- Ru₂CuNi (space group No. 10), at 5 GPa: PBEsol calculated E_gap 0.00 eV